DFT results

We ran ωB97X-D3(BJ) on the reactant adduct in the vapor-phase protolysis step VCl<sub>4</sub> + CH<sub>3</sub>OH → V(CH<sub>3</sub>O)Cl<sub>3</sub> + HCl (doublet state) and found that its r(H–Cl) for the bond made in the reaction is 2.57 Å and its Mayer bond order (MBO) of the H–Cl bond created during the reaction is 0.03.